First-principles data

At the PBEsol on r2SCAN geometries level, vacancy-mediated Rh diffusion in TiB<sub>2</sub> (space group #191) (occupying the Ti lattice site, associated with a missing Ti atom) (remark: not checked against measurements; activation energies built on it missed their lab check) shows a barrier to migration parallel to the (001) plane of 5.61 eV, an upper bound on the barrier to 3D long-range migration, E<sub>m</sub> of 8.98 eV and a highest saddle-point energy for solute jumps, relative to the most stable solute–vacancy pair of 3.99 eV.
According to ωB97M-V//ωB97X-D3(BJ), the gas-phase abstraction ZrF4 + SiCl3 → ZrF3 + SiCl3F (remark: this method missed its lab check on activation energies) has a 298 K activation enthalpy for the doublet channel measured from the separated-reactant asymptote of 13.7 kJ/mol.
At the ωB97X-D3(BJ) level, the gas-phase insertion Ru(CH3)Cp(CO)2 + SiCl2 → Ru(SiCl2CH3)Cp(CO)2 shows a Ru–C interatomic distance for the bond that reacts in the first reactant of 2.12 Å, a Mayer bond order of the first reactant's reacting ruthenium–carbon bond of 0.94 and a Hirshfeld atomic charge on ruthenium in reactant 1 of 0.33 e.
According to RPBE//rev-vdW-DF2, Co(CO)<sub>3</sub>(NO) adsorbed on the Si-terminated CoSi<sub>2</sub>(111) surface pre-covered by 5.4 Co nm⁻² (simulation cell of 1.12 nm² in the surface plane) (remark: the same calculation in rev-vdW-DF2 missed its lab check on clean surfaces; an adsorbed state may be short-lived; it may split as it lands) has an E<sub>ads</sub> (negative if bound) of -1.24 eV.
According to LAK on r2SCAN geometries, an O atom (bonded to 2 In and 1 Ga; 3.12 Å from the defect) at an O vacancy holding one H (charge -1; as H on metal; the missing O was bonded to 2 In and 2 Ga; nearest metals Ga at 1.6 Å, Ga at 1.7 Å, In at 2.5 Å, In at 2.9 Å and In at 3.5 Å) in amorphous oxide with a metal composition of In:Ga:Zn = 3:2:1 (remark: such values missed their lab check; a learned potential made the glass; metals trap two of the electrons, and in HSE06 such forms are almost never as stable as charge +1; includes a lasting rearrangement of the glass) has a C_Q(¹⁷O) of 4.86 MHz.
At the RPBE//r2SCAN+rVV10 level, the ligand transfer F* + Si(CH3)4 → CH3* + SiF(CH3)3, which hands CH3 to a top Sn atom (originally bonded to 5 O and 1 F) on SnO<sub>2</sub>(110) (rutile, fluorinated, F coverage 9.3 nm⁻²) (lateral cell area of 1.29 nm²) (remark: r2SCAN+rVV10 missed its lab check on barriers; a higher saddle may lie on the way; a lower path may exist; sensitive to the slab's thickness) shows a ΔE‡ relative to the adsorbed state of 1.78 eV, a transition-state energy relative to the separated reactants of 1.93 eV and a barrier for the reverse step, starting from the adsorbed products of 1.42 eV.
At the r2SCAN+rVV10 level, initially bare NbN(100), after adsorbing 10.3 H per nm² (0.78 nm² cell) (remark: a rebuilt layer, which a real surface needn't reach) shows a Q<sub>Bader</sub> (mean) of added H bound to 1 Nb of -0.49 e and a mean H-Nb bond length for added hydrogen bonded to 1 Nb of 1.825 Å.
According to r2SCAN with semicore states, a Ga atom (bonded to 4 O at 1.82 to 1.87 Å) in amorphous GaZnO_x (Ga/Zn = 2/1) (melt-quench model no. 5, without defects) (remark: such values missed their lab check; a learned potential made the glass; the sign means little, as η is near 1) has a C_Q (e²qQ/h) of ⁷¹Ga of -11.4 MHz.
At the r2SCAN ΔSCF on r2SCAN+rVV10 geometries level, a C atom (bonded to O and Co; one of 5 alike) of intact adsorbed dicobalt hexacarbonyl tert-butylacetylene on bare m-HfO<sub>2</sub>(-111) surface (adsorbed at a surface density of 0.76 × 10¹⁴ per cm²) (remark: not checked against measurements; at best metastable, as a reacted form is lower) shows an initial-state part of the C 1s shift (relative to C bonded to O and Co in gaseous CCTBA, a mean over 6 such atoms) of -0.04 eV.
According to PBE0-D3(BJ)//ωB97X-D3(BJ), the gas-phase dissociative electron attachment e⁻ + Hf(SiCl3)(NMe2)3 → Hf(SiCl3)(NMe2)2⁻ + NMe2 (remark: not checked against measurements; a ground state's spin is unsure) has a minimum energy thermochemically required for the reaction at 0 K of 3.22 eV.
According to DFT (r2SCAN), an O atom (bonded to 1 In and 3 Ga; 3.50 Å from the defect) at interstitial H (charge -1; as a hydroxyl; nearest metals Ga at 2.5 Å, Ga at 2.5 Å, Ga at 2.7 Å, Ga at 2.9 Å and Zn at 2.9 Å) in amorphous oxide with a metal composition of In:Ga:Zn = 1:4:1 (remark: such values missed their lab check; a learned potential made the glass; metals trap two of the electrons, and in HSE06 such forms are almost never as stable as charge +1; includes a lasting rearrangement of the glass) has a C_Q(¹⁷O) of 3.57 MHz and an EFG asymmetry parameter η of 0.58.
According to DFT (r2SCAN), a Zn atom (bonded to 4 O; 2.35 Å from the defect) at interstitial H (charge -1; as a hydroxyl; nearest metals Zn at 2.4 Å, Ga at 2.4 Å, Zn at 2.4 Å, Zn at 2.6 Å and Ga at 3.2 Å) in amorphous GaZnO_x (Ga/Zn = 1/1) (remark: such values missed their lab check; a learned potential made the glass; metals trap two of the electrons; includes a lasting rearrangement of the glass; the sign means little, as η is near 1) has a ⁶⁷Zn NMR quadrupolar coupling parameter C_Q of -9.4 MHz and an EFG asymmetry parameter η of 0.92.
According to RPBE on rescaled PBEsol geometries, the (3 3 -2) surface of MoSi<sub>2</sub> (C11b structure, unreconstructed, vicinal to (110), second lowest-energy step termination in PBEsol at midway chemical potentials, least-coordinated atom Si with 5 neighbours, stoichiometric) (remark: not checked against measurements) has a specific surface energy of 2.14 J/m².
According to HSE06 ΔSCF on r2SCAN+rVV10 geometries, a Zn atom (in C2H5Zn; bonded to C, and to 2 O of the surface) of the adsorbed product of the step ZnEt2 → ZnEt* + Et* on TiO<sub>2</sub>(110) (rutile, clean surface) (adsorbed at a surface density of 0.87 × 10¹⁴ per cm²) (remark: its lab check passed, but had no case like this; its calibration, in a metal, may not carry over; the product may have lower forms) has a Zn 2p3/2 BE (vs. E<sub>vac</sub> of the adsorbate-free surface, one-point calibration to experiment) of 1027.78 eV.
At the DFT-PBEsol level, the band of the Si-O stretch of OH bonded to Si (the lower in wavenumber of 2 such; one mode per cell) at the reacting site before the step O-H* + O-SiH3* → (O)2SiH2* + H2 (earlier: SiH3(NiPr2) binds at O-H and loses NiPr2 as HNiPr2) on amorphous SiO<sub>2</sub> surface with 4.1 OH groups per nm² (lateral cell size 1.5 nm²) (remark: not checked against measurements; one small patch, and a learned potential made the glass) shows a per-cell infrared absorption intensity for light polarized normal to the surface of 38 km/mol.
According to harmonic transition-state theory on RPBE//rev-vdW-DF2, the reaction CH3CH(CH3)OH* → CH3C(CH3)OH* + H* on Ru(0001) precovered with 1.3 cod per nm² (1.59 nm² cell, cod: 1,5-cyclooctadiene) (remark: may be too fast, as any rise to the separated fragments isn't counted; the reactant is unbound in this method, so this means little) has a log10 of the forward rate coefficient in s⁻¹ at 200 °C of 1.8, a log10 of the forward rate coefficient in s⁻¹ at 300 °C of 3.7 and a log10 of the forward rate coefficient in s⁻¹ at 400 °C of 5.0.